crystal; symmetry; theory; E(lowest non-FM order) − E(FM) [meV per magnetic atom]
monoclinic Na2Ti5Se8; C2/m, No. 12; r2SCAN meta-GGA; 8